A (001)-oriented film of BaMgS2 (barium magnesium sulfide) (about 9 Å thick (on the ordered crystal's own axes), with Sr for the outermost Ba) was studied in DFT (LDA), where its E_vac − E_VBM equals 4.94 eV.
The (10-10) surface of BaMnP2Se8 [P-3] (5.3 Å film) was studied in HISS (remark: doubtful), where its E_vac − E_VBM equals 5.93 eV.
Within HSEsol, neutral v_Cl (site 1 of 3) in a sheet of AgCoCl3 (silver cobalt chloride) (20-atom cell) (remark: not the ground state; doubtful) is found to have an E_vac − E_VBM of 7.07 eV.
The (010) surface of imiterite (Ag2HgS2) [P21/c] (11.8 Å film) was studied in hybrid DFT (HSE06), where its E_vac − E_VBM equals 5.99 eV.